With HSE06 + SOC, we obtain for p-type transport in magnesium germanium nitride in #122 a highest power factor over relaxation time (300 K) of 26 ×10¹⁰ W/(m K² s), a highest power factor over relaxation time (600 K) of 62 ×10¹⁰ W/(m K² s) and a highest power factor over relaxation time (900 K) of 79 ×10¹⁰ W/(m K² s). Calculations on NASICON-type RbZr₂As₃O₁₂ with r²SCAN yield an electronic permittivity of 3.03, an ionic permittivity of 7.55, a refractive index of 1.74, a birefringence of 0.027, a reflectance below the gap of 0.073 and an electronic polarisability of 28.6 Å³ per formula unit. Calculations on conduction electrons in Ga₂Ag₂Te₃Se in #5 with HSE06 + SOC yield a Seebeck coefficient at 300 K (doping 1e+18 per cm³) of -209 μV/K, a Seebeck coefficient at 300 K (doping 1e+19 per cm³) of -71 μV/K and a Seebeck coefficient at 300 K (doping 1e+20 per cm³) of -23 μV/K. With HSE06 + SOC, we obtain for p-type transport in kukharenkoite-(La) (Ba₂LaC₃O₉F) a Seebeck coefficient at 900 K (doping 1e+18 per cm³) of 707 μV/K, a Seebeck coefficient at 900 K (doping 1e+19 per cm³) of 509 μV/K, a Seebeck coefficient at 900 K (doping 1e+20 per cm³) of 311 μV/K and a Seebeck coefficient at 900 K (doping 1e+21 per cm³) of 124 μV/K. Calculations on RbBe₂B₃O₇ in #31 with r²SCAN (remark: signs depend on the cell's orientation) yield a piezoelectric stress coefficient (e15) of 0.14 C/m², a piezoelectric stress coefficient (e24) of 0.05 C/m², a piezoelectric stress coefficient (e31) of 0.12 C/m², a piezoelectric stress coefficient (e32) of -0.33 C/m² and a piezoelectric stress coefficient (e33) of 0.10 C/m². With r2SCAN + SOC, we obtain for conduction electrons in TiLa₃As₅ in #193 (remark: The undoped crystal's own electrons and holes change the coefficient by 10 μV/K or more up to 10²¹ per cm³ at 300 K, up to 10²¹ at 600 K and up to 10²¹ at 900 K, and the second set's often at heavier doping and lower temperature too. Those values, of which some even have their sign reversed, hang on the overlap, and on giving electrons and holes the same relaxation time. r2SCAN can close a real gap. HSE06 gives these bands no gap) a Seebeck coefficient at 600 K (doping 1e+18 per cm³) of 22 μV/K, a Seebeck coefficient at 600 K (doping 1e+19 per cm³) of 22 μV/K, a Seebeck coefficient at 600 K (doping 1e+20 per cm³) of 22 μV/K and a Seebeck coefficient at 600 K (doping 1e+21 per cm³) of 21 μV/K. With r²SCAN, we obtain for Eu3(BO3)2 in C2/c a rms displacement at 298 K (O, a) of 0.109 Å, a rms displacement at 298 K (O, b) of 0.084 Å and a rms displacement at 298 K (O, c) of 0.113 Å. Calculations on Ba2Mn2Bi2O in P63/mmc (at 600 K) with r2SCAN+rVV10 yield a frequency below which heat is carried in 100 nm grains (50%) of 48 cm-1 and a frequency below which heat is carried in 100 nm grains (90%) of 73 cm-1. With HSE, we obtain for Ag2CuAuF6 in P-1 an electronic permittivity of 3.37, a refractive index of 1.83, a birefringence of 0.135, a reflectance below the gap of 0.087 and an electronic polarisability of 14.3 Å³ per formula unit. Calculations on Au₃Hf in #59 with PBEsol + SOC yield a plasma energy of 4.4 eV, a root mean square Fermi speed of 0.58 ×10⁶ m/s, a states of both spins at Fermi level of 0.39 per eV per atom, an electron phonon coupling lambda of 0.36, a transport electron phonon coupling of 0.38 and a phonon energy below which half of the transport coupling lies of 9.2 meV. With r²SCAN, we obtain for Bi₂CaB₄O₁₀ in #2 an electronic permittivity of 3.66, an ionic permittivity of 11.4, a refractive index of 1.91, a birefringence of 0.084, a reflectance below the gap of 0.098 and an electronic polarisability of 22.6 Å³ per formula unit. Calculations on VLaCa₂N₄ in #31 with r²SCAN yield a largest Pockels coefficient of 6.37 pm/V, a largest n3r of 88.6 pm/V and a largest n3r over the permittivity along the field of 4.74 pm/V.